Q: What does HSE06 give for Al1 As2 Ga1 [P2₁/m, #11] (at the lattice parameters of GaAlP₂)?
A: The theoretical smallest direct gap is 0.720 eV.

Q: What does HSE06 give for Br4 Fr5 H1 [I4/m, #87]?
A: The theoretical smallest direct gap is 3.822 eV.

Task: estimate the HSE06 result for Pb1 Si6 Sn1 [P-42m, #111] (at the lattice parameters of SnGeSi₆).
Answer: theoretical smallest direct gap 0.201 eV

Q: What does LDA give for Br3 Fr4 I1 [Cmmm, #65]?
A: The theoretical smallest direct gap is 3.233 eV.